Calculated properties

4H-SiC (space group P63mc), Ga on Si's site next to Ga on Si's site, 4H polytype, charge 0, on the Si site with 4 C at 1.89 to 1.90 Å by r2SCAN (remark: such values missed their lab check; the ground state's spin is unsure) => initial-state shift in C 1s core-electron binding energy (ΔCEBE) from its perfect-crystal value, for a single atom 1.3 Å from the defect center 0.21 eV, average change in carbon 1s binding energy from its perfect-crystal value for 4 atoms 2.5 Å from the defect center (initial-state approximation) -0.31 eV, average change in silicon 2p binding energy from its perfect-crystal value for 2 atoms 2.7 Å from the defect center (initial-state approximation) -0.26 eV, initial-state ΔE_B(C 1s), defective minus perfect crystal, for a single atom 3.4 Å from the defect centre (lower signed value of 2 site types there) 0.03 eV, C 1s BE shift vs. defect-free bulk in the initial-state approximation (single atom 3.4 Å from the defect centre, higher-valued of 2 environments at this distance) 0.30 eV, average change in silicon 2p binding energy from its perfect-crystal value for 2 atoms 3.4 Å from the defect center (initial-state approximation) -0.17 eV
amorphous ternary oxide containing indium and zinc in a mole ratio of 5 to 1, O atom (bonded to 4 In; 3.49 Å from the defect) at an O vacancy with one H 2.3 Å away (charge -1; as H on metal; the missing O was bonded to 1 In and 2 Zn; the metals nearest to the vacant site are Zn at 1.5 Å, Zn at 1.6 Å, In at 1.8 Å, In at 3.0 Å and In at 3.7 Å) by HSE06 on r2SCAN geometries (remark: such values missed their lab check; a learned potential made the glass; it may ionize in a larger cell; metals trap two of the electrons, and in HSE06 such forms are almost never as stable as charge +1) => C_Q(¹⁷O) 3.31 MHz
clean Si₀.₅Ge₀.₅(100) with the p(2×2) buckled-dimer reconstruction, one impact of a neutral 15 eV Ar atom, incident along the normal, aimed at a point 0.1 Å from the highest Si atom, on a line that passes 0.10 Å from Si 0.9 Å below the top and 1.97 Å from Ge 3.1 Å below the top, slab at 0 K, depths below the host's highest atom, negative above it by r2SCAN molecular dynamics (remark: one trajectory, not a mean) => potential energy change ΔV at 294.9 fs along the trajectory 8.63 eV, potential energy change ΔV at 504.6 fs along the trajectory 5.29 eV
clean (0001) surface of titanium, Si atom (in C5H14NSi; bonded to N and 3 C) of reacted SiMe3(NMe2) (split into C5H14NSi (on Ti) and H (on Ti)), coverage 0.84 per nm² by r2SCAN+rVV10 (remark: other products may be lower) => bonded Si–N distance 1.81 Å, d_min(Si–C) 1.86 Å, Si-C bond length (max) 1.87 Å, height above the topmost non-hydrogen atom of the adsorbate-free surface 3.7 Å
fluorinated monoclinic HfO₂(1̄11) surface (18.3 F/nm²), C atom (bonded to 3 H and N; C-N 1.46 Å; one of 2 alike) of intact adsorbed Hf(NEtMe)4, coverage 0.76 per nm² by r2SCAN+rVV10 (remark: the surface is metastable, as it has a lower form; a bond of the surface opens) => d_min(C–H) 1.09 Å, C-H bond length (max) 1.10 Å, height above the topmost non-hydrogen atom of the adsorbate-free surface 1.6 Å
hexagonal Re (space group P6₃/mmc, hexagonal), F trapped at a vacancy, F next to 3 Re by r2SCAN => net Bader charge of fluorine -0.71 e, volume of the F atom's Bader basin 8.6 Å³
a Si dangling bond (backed by three O) near the interface of SiO2 on Si(001) (model 2), 2.6 Å into the amorphous SiO2 from interface 1, total charge 0, reaction: Si• + H2O → Si-OH + H by HSE06 (remark: one path at one site in one model; the bonds that change differ from those named; the products have a lower arrangement; not checked against measurements) => reverse energy barrier 0.97 eV
amorphous ternary oxide containing indium and gallium in a mole ratio of 1 to 2, O atom (neighbours Ga at 1.85 Å (which has 4 O), Ga at 1.87 Å (4 O), Ga at 1.91 Å (4 O); 2.35 Å from the defect) at an O vacancy (charge +2; the missing O was bonded to 4 Ga; nearest metals Ga at 2.1 Å, Ga at 2.1 Å, Ga at 2.1 Å, Ga at 2.2 Å and Ga at 3.3 Å) by r2SCAN with a full core hole (remark: such values missed their lab check; a learned potential made the glass) => O K-edge onset energy relative to that of the same atom in the defect-free cell 0.00 eV, centre-of-gravity shift of the O K-edge absorption spectrum with respect to the same atom in the defect-free cell 0.11 eV
orthorhombic TiSi (space group Pnma, orthorhombic), sulfur at an interstitial site, under 1 bar of S2, if no compound forms by r2SCAN (remark: not checked against measurements) => common logarithm of the equilibrium S-to-host atom ratio in solid solution at 100 °C -38.7, common logarithm of the equilibrium S-to-host atom ratio in solid solution at 400 °C -23.8, common logarithm of the equilibrium S-to-host atom ratio in solid solution at 800 °C -16.9
clean (110) surface of molybdenum, C atom (bonded to 3 H and N; one of 6 alike) of intact adsorbed HfCp(NMe2)3, coverage 0.89 per nm² by r2SCAN on r2SCAN+rVV10 geometries (remark: partly dissociated, with a bond stretched by over 18%; the hole is probably overscreened in this small cell; a charge-transfer final state, so the main line may lie higher) => ΔN_Bader of the adsorbate (core-hole state minus ground state, overestimates charge transfer) 0.72
HCHO* → HCO* + H* on Ru(0001) already carrying 2.9 × 10¹⁴ CH₂CHCH₂/cm², 1.02 nm² cell by RPBE//rev-vdW-DF2 (remark: any barrier to entering the layer is left out) => apparent activation energy relative to the gas-phase reactant -0.23 eV
cubic GaP, iridium-on-gallium substitution, in its lowest form at each charge by r2SCAN (remark: not checked against measurements) => V_rel (q = +1, E_F = VBM) -2.5 Å³, V_rel (q = +1, E_F = CBM) -5.6 Å³, min. slope of formation energy vs. (001) biaxial tensile strain across orientational variants of the defect, q = +1, E_F = VBM -20 meV/%, maximum dE_f/dε over defect orientations for biaxial tensile strain in the (001) plane, q = +1, E_F at the VBM 34 meV/%, strain sensitivity of the defect formation energy under [110] uniaxial tensile stress, signed minimum over orientations (q = +1, Fermi level at VBM) -42 meV/%, max. dE_f/dε over orientations (uniaxial stress ∥ [110], tensile ε > 0, q = +1, E_F = E_VBM) 22 meV/%
the aqueous cleavage of the Si-N bond of Si(NHSiH3)2F-NHSiH3 (a cluster model of silicon nitride) by HF with H3PO4, 3 further explicit waters, etchant at 1 mol/L, its parts already together, associative path by PBE0-D3(BJ)/SMD//B3LYP-D4 (remark: this method missed its lab check) => relative Gibbs energy of intermediate 1 (adduct, 25 °C, separated reactants = 0) -7.9 kJ/mol, G_rel of the 2nd TS (H transfer, 25 °C, reference: reactants at infinite separation) -1.2 kJ/mol
CH₃F on the Hf/N-terminated (100) surface of HfN by rev-vdW-DF2 => d(F_ads–Hf_surf), shortest 2.41 Å, r(C–H) within the adsorbate 1.10 Å, r(C–F) within the adsorbate 1.43 Å
organosilicate glass (SiCOH) with one methyl group to three Si (modelled as Si30C10O55H30), reaction Si-O + H2S → Si-SH + H-O of one molecule with one Si-O bond, at one 1.63 Å bond picked for a low product, with the attacked Si bonded to 3 O and 1 C, and the leaving O to 2 Si at an angle of 151° to the bond, at the transition state by r2SCAN+rVV10 (remark: the glass is a bond-switching model) => imaginary-mode wavenumber with the rest of the host held rigid 74 cm^-1, distance between the attacked Si and the leaving O 1.91 Å, d(Si–S) between the attacked atom and the S from the molecule 2.58 Å, separation between the incoming molecule's S and the transferred H 1.71 Å, d(O_leaving–H_transferred) 1.12 Å
the aqueous equilibrium [Cd(H3SiO4)(H2O)5]⁺ + H3SiO4⁻ ⇌ [Cd(H3SiO4)2(H2O)4] + H2O, ligand, in any protonation state: silicate by LC-ωPBE-D3(BJ)/SMD//B3LYP-D4 with no outer waters (remark: the same calculation in ωB97M-V/SMD missed its lab check; the method's mean absolute error on like measurements is 10.4 log units) => log₁₀ K_bind (25 °C) 8.3
monolayer MoS₂, one impact of a neutral 25 eV Kr atom, incident along the normal, on a line that passes 1.44 Å from S at the top and 1.89 Å from S at the top, slab at 0 K, at the moment of the greatest force on the projectile by HSE06 on r2SCAN geometries (remark: not checked against measurements; one trajectory, not a mean) => potential energy change ΔE_pot from the resting slab and far-off projectile 9.67 eV
reaction Pt(CH3)2(CO)2* → Pt(CH3)(CO)2* + CH3* on Si-terminated PtSi(011) (axes b < a < c) precovered with 17.7 Pt per nm², 1.58 nm² cell by harmonic transition-state theory on optB88-vdW//rev-vdW-DF2 (remark: the same calculation in rev-vdW-DF2 missed its lab check on clean surfaces' barriers; may be too fast, as any rise to the separated fragments isn't counted) => log₁₀ of the surface reaction probability per collision from the gas phase at 300 °C 0.0
amorphous ternary oxide containing gallium and zinc in a mole ratio of 5 to 1, Ga atom (with a share of the trapped electrons; neighbours O at 1.86, 1.86 and 1.91 Å; nearest metal Ga at 2.40 Å; 1.43 Å from the defect) at an O vacancy (charge 0; the missing O was bonded to 3 Ga; nearest metals Ga at 1.4 Å, Ga at 1.6 Å, Ga at 2.6 Å, Ga at 3.3 Å and Ga at 3.3 Å) by r2SCAN (remark: not checked against measurements; a learned potential made the glass; includes a lasting rearrangement of the glass; with the core hole its sign may differ) => initial-state Ga 1s core-level binding energy shift relative to the Ga average in the defect-free film 0.11 eV, Ga 1s binding energy shift in the initial-state approximation, relative to the same atom without the defect -0.02 eV
gas-phase dissociative electron attachment e⁻ + Ti(SiH3)(NMe2)3 → Ti(SiH3)(NMe2)2⁻ + NMe2 by B2GP-PLYP-D3(BJ)//ωB97X-D3(BJ) (remark: not checked against measurements) => thermochemical threshold at 0 K 3.21 eV
Al(C₂H₅)₃F on the Al/Ru-terminated (110) surface of RuAl by r2SCAN+rVV10//rev-vdW-DF2 (remark: the same calculation in rev-vdW-DF2 missed its lab check; a bond is so stretched that an adsorbate may be little more than its pieces; some starts fell apart, so it may be short-lived; the slab's lower magnetic state isn't used) => formation energy relative to Al(s), CH₄(g), HF(g) and H₂(g) 0.86 eV
a-Al₂O₃ with 7.2 F atoms/nm², etch step *AlF2 + *O + HF(g) + H2O(g) → *AlF2-F + *O-H + H2O(g), where F is shared with Al (HF splitting its H-F bond over AlF2 and O, with H2O as the proton's relay), at a site with one Al that starts bonded to F at 1.65, F at 1.72, O at 1.79 and O at 1.82 Å, 1.11 nm² cell by RPBE//r2SCAN+rVV10 (remark: not checked against measurements; a better way to the gas may need less; a higher saddle may lie on the way; one patch of a glass that a learned potential made; one site of one small amorphous model; other bonds change too; the barrier may be largely the molecule's release from another site; the molecule first splits at other atoms; the saddle covers only a later part of the step; the surface is metastable, as it has a lower form) => max(E_later − E_earlier) over all pairs of states on the reaction pathway, desorption included 1.02 eV
β-Si₃N₄, titanium-boron pair (Ti_Si–B_Si), charge 0, spin 1/2, about Cs symmetry, nucleus: Si with 4 N at 1.73 to 1.74 Å, 3.36 Å from the atom with the most spin, mean of 2 alike by HSE06 (remark: the isotropic part lacks core polarization) => ²⁹Si isotropic hf coupling (A_xx + A_yy + A_zz)/3 3.76 MHz, ²⁹Si anisotropic hyperfine parameter b (with A∥ = a + 2b) -0.45 MHz
alpha-GaN, zinc-aluminum pair (Zn_Ga–Al_Ga), charge 0, spin 1/2, about C1 symmetry, nucleus: N with 3 Ga at 1.95 Å and 1 Zn at 2.24 Å, with the most spin by HSE06 => smallest-magnitude principal value of the ¹⁴N hyperfine tensor -5.31 MHz, nitrogen-14 hyperfine interaction tensor eigenvalue with the middle absolute value -5.33 MHz, largest-magnitude principal value of the ¹⁴N hyperfine tensor 78.9 MHz, core polarisation term of the ¹⁴N isotropic HFCC -28.7 MHz
HfZrO₄ (space group Pc, monoclinic), gallium-carbon pair (Ga_Hf–C_O), polar orthorhombic phase, Hf and Zr in alternate (001) planes, charge 0, spin 1/2, on the O site with 2 Hf and 1 Zr at a mean 2.11 Å, about C1 symmetry, nucleus: Zr with 7 O at 2.03 to 2.83 Å and 1 C at 2.31 Å, 2.31 Å from the atom with the most spin by PBEsol on HSE06 geometries (remark: this charge is never the stable one) => quadrupolar coupling constant of ⁹¹Zr 23.1 MHz, Voronoi spin population of the atom 0.005 electrons
one H atom on free-standing monolayer 1H-MoS2 with O in place of one S of the upper face by transition-state theory on r2SCAN+rVV10 (remark: not checked against measurements; the atom probably desorbs more easily than it passes; rough, by a factor of ten or more; no tunnelling) => log10 of the rate of crossing the barrier through the sheet in s⁻¹, from where it lands from above, 25 °C -10.8, log10 of the prefactor for crossing the barrier through the sheet in s⁻¹ (from where it lands from above, 25 °C) 15.4, log10 of the rate of crossing the barrier through the sheet in s⁻¹, from where it lands from above, 400 °C 2.6, log10 of the prefactor for crossing the barrier through the sheet in s⁻¹ (from where it lands from above, 400 °C) 14.2
V_N + H near the HfO₂/GaN(0001) interface, 1.5 Å into the GaN from interface 1, the Ga face, (0001), of GaN against HfO2 by HISS (remark: one site in one model; the defect moves or rebonds away from this site; includes a wider rearrangement of the stack; the passivant doesn't stay bonded at the defect; its depth differs with its charge; not checked against measurements) => reaction energy ΔE of passivation by atom exchange with H₂ molecules, for a Fermi level in the middle of the GaN band gap (ΔE < 0 if exothermic) -1.13 eV
thermal ALD of W on W(110) from WOF4, then Si2H6, doses: 10 Pa for 2 s then 100 Pa for 10 s, with 5 s purges by a mean-field microkinetic model on rev-vdW-DF2 (worse than guessing on published processes) (remark: this model missed its lab check; some by-products' volatility is assumed; saturation is unsure, as dense layers rebuild the surface; rests on which adsorbates are assumed to crowd each other; the film may be impure; by-products leave only because the model's crowding weakens their binding) => upper temperature limit of the ALD window (scanned from 50 to 400 °C) 400 °C
As DB [one Al, one Ga, one In back-bonded] near the Al₂O₃/As-terminated In₀.₅Ga₀.₅As(001) interface, 1.1 Å into the In0.5Ga0.5As from interface 1, the upper As-terminated (001) face of In0.5Ga0.5As against Al2O3, total charge 0, reaction: As-H + H′2 → As-H′ + HH′ by r2SCAN + transition-state theory with a kT/h prefactor (remark: one path at one site in one model; an end point may not be fully relaxed; more than one step, with one saddle converged; not checked against measurements) => log10 of the forward rate constant (s⁻¹) from the ZPE-corrected barrier at 125 °C 5.4, log10 of the forward rate constant (s⁻¹) from the ZPE-corrected barrier at 400 °C 8.7
amorphous In-Ga-Zn oxide (In:Ga:Zn = 1:4:1), O atom (bonded to 1 In, 2 Ga and 1 Zn; 2.91 Å from the defect) at interstitial H (charge -1; as H on metal; nearest metals Ga at 1.6 Å, Zn at 2.4 Å, Ga at 2.8 Å, Zn at 2.9 Å and Ga at 3.0 Å) by LAK on r2SCAN geometries (remark: such values missed their lab check; a learned potential made the glass; usually not the lowest form at this charge) => C_Q(¹⁷O) 3.29 MHz
initially bare Pd(111), after adsorbing 15.3 Br per nm², reaction Br(g) → Br(surface), 0.79 nm² cell by r2SCAN+rVV10 (remark: this method missed its lab check; a rebuilt layer, which a real surface needn't reach; its electronic state is in doubt; r2SCAN+rVV10's magnetism here may be an artefact) => mean reaction energy between zero coverage and this coverage -2.32 eV
initially bare anatase TiO2(001), after replacing 5.5 O per nm² by 2 Br each, removal of one surface atom as TiBr4(g), 1.28 nm² cell by r2SCAN+rVV10 (remark: not checked against measurements; a rebuilt layer, which a real surface needn't reach; an upper bound; the starting surface has a lower form) => removal energy at the easiest site found, with any ligands taken from the surface 0.56 eV